DFT results

[DFT (r2SCAN)] Ti4GeC3 MAX phase: states at the Fermi level per eV per atom of its element (Ti 3d) = 0.52, states at the Fermi level per eV per atom of its element (Ge 4s) = 0.010, states at the Fermi level per eV per atom of its element (Ge 4p) = 0.13, states at the Fermi level per eV per atom of its element (C 2p) = 0.050